Na2TlInBr4 (P2/m) by r2SCAN (remark: doubtful) => electron effective mass 0.57 m₀